DFT results

The 121Sb Mössbauer spectrum of SbKrF7 [P21/c] was studied in r²SCAN+rVV10, where its isomer shift against InSb (Sb) equals 9.73 mm/s, its quadrupole coupling (Sb) equals -4.53 mm/s, its field gradient Vzz (Sb) equals 10.3 ×10²¹ V/m² and its field gradient's asymmetry (Sb) equals 0.11.

Within r2SCAN, the 121Sb Mössbauer spectrum of FeCa2SbO6 [I4/m] is found to have an isomer shift against InSb (Sb) of 8.30 mm/s, a quadrupole coupling (Sb) of -0.71 mm/s, a field gradient Vzz (Sb) of 1.61 ×10²¹ V/m² and a field gradient's asymmetry (Sb) of 0.00.

The 121Sb Mössbauer spectrum of AgHg3SbO6 [R-3c] was studied in r2SCAN, where its isomer shift against InSb (Sb) equals 7.25 mm/s, its quadrupole coupling (Sb) equals 0.05 mm/s, its field gradient Vzz (Sb) equals -0.11 ×10²¹ V/m² and its field gradient's asymmetry (Sb) equals 0.00.

The 121Sb Mössbauer spectrum of U3Co3Sb4 [I-43d] was studied in r2SCAN, where its isomer shift against InSb (Sb) equals 1.51 mm/s, its quadrupole coupling (Sb) equals 3.23 mm/s, its field gradient Vzz (Sb) equals -7.36 ×10²¹ V/m² and its field gradient's asymmetry (Sb) equals 0.00.

The 121Sb Mössbauer spectrum of SnPd4Mg2Sb [R-3m] was studied in r2SCAN, where its isomer shift against InSb (Sb) equals 1.32 mm/s, its quadrupole coupling (Sb) equals -0.64 mm/s, its field gradient Vzz (Sb) equals 1.47 ×10²¹ V/m² and its field gradient's asymmetry (Sb) equals 0.00.

The 121Sb Mössbauer spectrum of pyrargyrite (Ag3SbS3) was studied in r²SCAN+rVV10, where its isomer shift against InSb (Sb) equals -3.96 mm/s, its quadrupole coupling (Sb) equals 9.88 mm/s, its field gradient Vzz (Sb) equals -22.5 ×10²¹ V/m² and its field gradient's asymmetry (Sb) equals 0.00.

Within r²SCAN+rVV10, the 121Sb Mössbauer spectrum of ThBaSb2 [R-3m] is found to have an isomer shift against InSb (Sb) of 1.06 mm/s, a quadrupole coupling (Sb) of -0.33 mm/s, a field gradient Vzz (Sb) of 0.76 ×10²¹ V/m² and a field gradient's asymmetry (Sb) of 0.00.

Within r2SCAN, the 121Sb Mössbauer spectrum of Pd2Cu2Sb [R-3m] is found to have an isomer shift against InSb (Sb) of 1.40 mm/s, a quadrupole coupling (Sb) of -3.21 mm/s, a field gradient Vzz (Sb) of 7.31 ×10²¹ V/m² and a field gradient's asymmetry (Sb) of 0.00.

The 121Sb Mössbauer spectrum of Pt2IrSb6 [P-31m] was studied in r2SCAN, where its isomer shift against InSb (Sb) equals -0.30 mm/s, its quadrupole coupling (Sb) equals -6.47 mm/s, its field gradient Vzz (Sb) equals 14.8 ×10²¹ V/m² and its field gradient's asymmetry (Sb) equals 0.38.

Within r²SCAN+rVV10, the 121Sb Mössbauer spectrum of MgRbSbS3 [P21/m] is found to have an isomer shift against InSb (Sb) of -6.72 mm/s, a quadrupole coupling (Sb) of 10.29 mm/s, a field gradient Vzz (Sb) of -23.5 ×10²¹ V/m² and a field gradient's asymmetry (Sb) of 0.06.

The 121Sb Mössbauer spectrum of CsNaPtSb2 [Cmcm] was studied in r²SCAN+rVV10, where its isomer shift against InSb (Sb) equals 0.03 mm/s, its quadrupole coupling (Sb) equals -9.38 mm/s, its field gradient Vzz (Sb) equals 21.4 ×10²¹ V/m² and its field gradient's asymmetry (Sb) equals 0.29.

The 121Sb Mössbauer spectrum of La4Ir2Sb [Cmcm] was studied in r2SCAN, where its isomer shift against InSb (Sb) equals 1.07 mm/s, its quadrupole coupling (Sb) equals 3.08 mm/s, its field gradient Vzz (Sb) equals -7.03 ×10²¹ V/m² and its field gradient's asymmetry (Sb) equals 0.07.

The 121Sb Mössbauer spectrum of InSbS4 [Imma] was studied in r2SCAN, where its isomer shift against InSb (Sb) equals 2.76 mm/s, its quadrupole coupling (Sb) equals 3.63 mm/s, its field gradient Vzz (Sb) equals -8.29 ×10²¹ V/m² and its field gradient's asymmetry (Sb) equals 0.08.

Within r2SCAN, the 121Sb Mössbauer spectrum of Pd9Zr2Sb [P4/mmm] is found to have an isomer shift against InSb (Sb) of 0.74 mm/s, a quadrupole coupling (Sb) of -2.21 mm/s, a field gradient Vzz (Sb) of 5.04 ×10²¹ V/m² and a field gradient's asymmetry (Sb) of 0.00.

Within r2SCAN, the 121Sb Mössbauer spectrum of NiSbAs [Pmn21] is found to have an isomer shift against InSb (Sb) of -0.94 mm/s, a quadrupole coupling (Sb) of -3.53 mm/s, a field gradient Vzz (Sb) of 8.06 ×10²¹ V/m² and a field gradient's asymmetry (Sb) of 0.65.

Within r2SCAN, the 121Sb Mössbauer spectrum of TiLaSbO6 [P312] is found to have an isomer shift against InSb (Sb) of 8.15 mm/s, a quadrupole coupling (Sb) of -0.73 mm/s, a field gradient Vzz (Sb) of 1.67 ×10²¹ V/m² and a field gradient's asymmetry (Sb) of 0.00.

The 121Sb Mössbauer spectrum of Cd2Sn2SbP3 [C2] was studied in r²SCAN+rVV10, where its isomer shift against InSb (Sb) equals 0.06 mm/s, its quadrupole coupling (Sb) equals 11.67 mm/s, its field gradient Vzz (Sb) equals -26.6 ×10²¹ V/m² and its field gradient's asymmetry (Sb) equals 0.65.

Within r2SCAN, the 121Sb Mössbauer spectrum of famatinite Cu3SbS4 is found to have an isomer shift against InSb (Sb) of -1.21 mm/s, a quadrupole coupling (Sb) of -0.23 mm/s, a field gradient Vzz (Sb) of 0.52 ×10²¹ V/m² and a field gradient's asymmetry (Sb) of 0.00.

The 121Sb Mössbauer spectrum of GaNaK2Sb2 [Ibam] was studied in r²SCAN+rVV10, where its isomer shift against InSb (Sb) equals 0.66 mm/s, its quadrupole coupling (Sb) equals 10.34 mm/s, its field gradient Vzz (Sb) equals -23.6 ×10²¹ V/m² and its field gradient's asymmetry (Sb) equals 0.28.

The 121Sb Mössbauer spectrum of AuTi5Sb3 [P63/mcm] was studied in r2SCAN, where its isomer shift against InSb (Sb) equals 1.83 mm/s, its quadrupole coupling (Sb) equals -1.77 mm/s, its field gradient Vzz (Sb) equals 4.04 ×10²¹ V/m² and its field gradient's asymmetry (Sb) equals 0.06.

The 121Sb Mössbauer spectrum of RbK2Cu3Sb2 [R-3m] was studied in r²SCAN+rVV10, where its isomer shift against InSb (Sb) equals 1.35 mm/s, its quadrupole coupling (Sb) equals -0.69 mm/s, its field gradient Vzz (Sb) equals 1.58 ×10²¹ V/m² and its field gradient's asymmetry (Sb) equals 0.00.

Within r²SCAN+rVV10, the 121Sb Mössbauer spectrum of Y6Bi5Sb [C2/m] is found to have an isomer shift against InSb (Sb) of 1.51 mm/s and a quadrupole coupling (Sb) of -0.07 mm/s.

The 121Sb Mössbauer spectrum of RhRuMnSb [F-43m] was studied in r2SCAN, where its isomer shift against InSb (Sb) equals 3.67 mm/s and its quadrupole coupling (Sb) equals 0.00 mm/s.

Within r²SCAN+rVV10, the 121Sb Mössbauer spectrum of CeK2SbSe4 [P2/m] is found to have an isomer shift against InSb (Sb) of -8.27 mm/s, a quadrupole coupling (Sb) of 0.92 mm/s, a field gradient Vzz (Sb) of -2.11 ×10²¹ V/m² and a field gradient's asymmetry (Sb) of 0.89.